Computed values

crystal, symmetry, case, functional, volume [Å³ per atom]
Lu3ZrAs4, Cmmm, -, DFT-PBEsol, 21.3
Y5BSe4, "I4/m, No. 87", -, MACE-MPA-0 (machine-learned potential), 23.3
intermetallic Ru2Ni, "Pnma, No. 62", -, MACE-MPA-0 (machine-learned potential), 13.0
Hg5MgS2Te4, "P3m1, No. 156", -1.2% isotropic strain within the (0001) plane, DFT-PBEsol, 30.8
intermetallic Fr3CuAg2Bi2, "P-1, No. 2", "P-1 ordering, 67% unlike pairs", DFT-PBEsol, 37.5
Cs4RbCuSb2 (cesium rubidium copper antimonide), "R-3m, No. 166", uniaxially strained by +2% along [1-100], DFT-r2SCAN, 44.5
Hg3Pb3S2Se4, "P-3m1, No. 164", -, PET-OMat-S (machine-learned potential), 26.3
ordered Ba0.5Sr0.5Al2O4, "P-31m, No. 162", -, SG4, 13.5
intermetallic NbTa5Mo6, "Immm, No. 71", P = 6 GPa, DFT-r2SCAN, 16.2
intermetallic ScHf3Co8, "R3m, No. 160", -, DFT-PBEsol, 12.9
AgScTe2 (silver scandium telluride), "I-42d, No. 122", -, DFT-r2SCAN, 34.1
intermetallic PtNi, "R-3m, No. 166", -, DFT-PBEsol, 13.0